Computed values

GdY7O12 (I212121), at 600 K by r2SCAN → cutoff frequency for 50% of the phonon heat transport in 100 nm grains 68 cm^-1, cutoff frequency for 90% of the phonon heat transport in 100 nm grains 165 cm^-1
K2Pb(OH)6 (R-3), at 300 K by r2SCAN → cutoff frequency for 50% of the phonon heat transport in 100 nm grains 48 cm^-1, cutoff frequency for 90% of the phonon heat transport in 100 nm grains 196 cm^-1
monoclinic Ba3B2S6 (C2/c, no. 15), for T = 300 K by r2SCAN+rVV10 → cutoff frequency for 50% of the phonon heat transport in 100 nm grains 48 cm^-1, cutoff frequency for 90% of the phonon heat transport in 100 nm grains 99 cm^-1
rhombohedral MgMnO2 (R-3m, no. 166), for T = 600 K by r2SCAN+U → cutoff frequency for 50% of the phonon heat transport in 100 nm grains 151 cm^-1, cutoff frequency for 90% of the phonon heat transport in 100 nm grains 366 cm^-1
trigonal NiGa2S4 (P-3m1, no. 164), for T = 300 K by r2SCAN+rVV10 → cutoff frequency for 50% of the phonon heat transport in 100 nm grains 89 cm^-1, cutoff frequency for 90% of the phonon heat transport in 100 nm grains 140 cm^-1
hexagonal KZnP (P63/mmc, no. 194), for T = 300 K by r2SCAN → cutoff frequency for 50% of the phonon heat transport in 100 nm grains 88 cm^-1, cutoff frequency for 90% of the phonon heat transport in 100 nm grains 164 cm^-1
rhombohedral AuRhF6 (R-3, no. 148), for T = 300 K by r2SCAN → cutoff frequency for 50% of the phonon heat transport in 100 nm grains 57 cm^-1, cutoff frequency for 90% of the phonon heat transport in 100 nm grains 134 cm^-1
Ba2FeNbO6 (P63/mmc), at 600 K by r2SCAN+U → cutoff frequency for 50% of the phonon heat transport in 100 nm grains 62 cm^-1, cutoff frequency for 90% of the phonon heat transport in 100 nm grains 255 cm^-1